Computed values

crystal & space group & system & experimental value & method & calculated band gap [eV] \\
\hline
C$_{2}$H$_{9}$N$_{4}$Te$_{4}$P & No. 9 & - & - & mBEEF & 1.3 \\
Ta$_{2}$Mo$_{4}$C$_{3}$ & No. 12 & -2.4% biaxial strain parallel to (001), zero out-of-plane strain & - & r²SCAN & 0.0 \\
Ta$_{2}$VW$_{3}$ & No. 123 & - & - & HSE06 & 0.0 \\
PtNiCu3Al5 & P4mm & - & - & HSE06 & 0.0 \\
La2Ni2SnSiAs2 & P4mm & +1% biaxial strain in the (001) plane & - & PBEsol & 0.0 \\
coesite (SiO$_{2}$) & - & - & SiO2 (quartz, P3121): band gap 9.0 eV (approximate) & LDA & 5.7 \\
hexagonal Ge$_{2}$Sb$_{2}$Te$_{5}$ & No. 164 & under +4.5% shear between [1$\bar{1}$00] and [0001] & unstrained Ge2Sb2Te5 (hexagonal, P-3m1): optical gap 0.5 eV & rev-vdW-DF2 & 0.0 \\
N-Nb$_{2}$O$_{5}$ & No. 12 & - & Nb2O5 (orthorhombic, Pbam): band gap 3.5 eV & M08-SO & 6.3 \\
Rb$_{2}$SCl$_{4}$ & No. 139 & - & - & HSE06 & 3.7 \\
Sr$_{2}$IrInO$_{6}$ & No. 12 & (001) plane strained biaxially by +0.75% & - & r²SCAN & 0.0 \\
Ti$_{2}$CoZn & No. 123 & - & - & PBEsol & 0.0 \\
NiZnAs & No. 216 & - & - & PBEsol+DMFT & 0.0 \\